Simulation summary

| crystal | space group | theory | result |
|---|---|---|---|
| cubic Mn4Ni3As4 | P-43m, cubic | DFT-r2SCAN | energy release (−ΔE) on reactive uptake of N2 0.99 eV per molecule; relative mass taken up as N2 in the first step 8.1 % |
| monoclinic Ca2Cu2Si | C2/c, monoclinic | DFT-r2SCAN | energy release (−ΔE) on reactive uptake of N2 4.62 eV per molecule; relative mass taken up as N2 in the first step 9.4 % |
| tetragonal Zr2Ir3Pt3 | P4mm, tetragonal | DFT-r2SCAN | energy release (−ΔE) on reactive uptake of N2 1.51 eV per molecule; relative mass taken up as N2 in the first step 1.4 % |
| tetragonal ZrRh2Pt | P4/mmm, tetragonal | DFT-r2SCAN | energy release (−ΔE) on reactive uptake of N2 1.93 eV per molecule; relative mass taken up as N2 in the first step 0.9 % |
| tetragonal LiPd2Al | I4/mmm, tetragonal | DFT-r2SCAN | energy release (−ΔE) on reactive uptake of N2 2.58 eV per molecule; relative mass taken up as N2 in the first step 1.9 % |
| orthorhombic Sr2AgGe | Amm2, orthorhombic | r2SCAN+rVV10 | energy release (−ΔE) on reactive uptake of N2 2.60 eV per molecule |
| hexagonal LaNiSb | P6_3/mmc, hexagonal | DFT-r2SCAN | energy release (−ΔE) on reactive uptake of N2 1.70 eV per molecule; relative mass taken up as N2 in the first step 1.5 % |
| Zr2Rh3Si4 | Cmce | DFT-r2SCAN | energy release (−ΔE) on reactive uptake of N2 4.22 eV per molecule; relative mass taken up as N2 in the first step 4.3 % |